Computed values

With r2SCAN, we obtain for Li2Mg2Hf3N6 in P3m1 a cell volume per atom of 11.5 A^3/atom.

Experimentally, CuWO4 (P-1) has a band gap of 2.3 eV. Calculations on triclinic CuWO4 with HSE06 yield a theoretical VBM–CBM gap of 3.57 eV.